With r2SCAN, we obtain for ZrO₂ in P2₁/c (baddeleyite structure, axes a < b < c, β = 99°, in tension along [100], other stresses relaxed) an interatomic distance of the most elongated Zr-O neighbor pair at 0% strain in tension of 2.067 Å, an interatomic distance of the most elongated Zr-O neighbor pair at 1% strain in tension of 2.076 Å, an interatomic distance of the most elongated Zr-O neighbor pair at 2.5% strain in tension of 2.090 Å, an interatomic distance of the most elongated Zr-O neighbor pair at 5% strain in tension of 2.115 Å, an interatomic distance of the most elongated Zr-O neighbor pair at 7.5% strain in tension of 2.142 Å and an interatomic distance of the most elongated Zr-O neighbor pair at 8.8% strain in tension of 2.157 Å.